amorphous indium-zinc oxide (2:1 In:Zn), In atom (bonded to 5 O and 1 H; to 6 O without the defect; 2.16 Å from the defect) at an O vacancy holding two H (charge 0; as two H on metals; the missing O was bonded to 4 In; nearest metals In at 2.1 Å, In at 2.3 Å, In at 2.4 Å, In at 2.8 Å and Zn at 3.7 Å); LAK on r2SCAN geometries (remark: such values missed their lab check, which had only other elements; a learned potential made the glass; the sign means little, as η is near 1); quadrupole coupling constant C_Q of ¹¹⁵In: -269 MHz
single Al adatom at a B-type step on Al(111) with 50% Ta in the edge row, at every other site; transition-state theory on RPBE with r2SCAN+rVV10's prefactor (remark: the same calculation in r2SCAN+rVV10 missed its lab check on barriers; the added element's arrangement is assumed; the prefactor is assumed, and may be tenfold off); ledge-diffusion hop rate per path along the step bottom at 25 °C: 33000 s⁻¹; ledge-diffusion hop rate per path along the step bottom at 100 °C: 1.3e+06 s⁻¹; ledge-diffusion hop rate per path along the step bottom at 250 °C: 8.3e+07 s⁻¹; ledge-diffusion hop rate per path along the step bottom at 400 °C: 8.4e+08 s⁻¹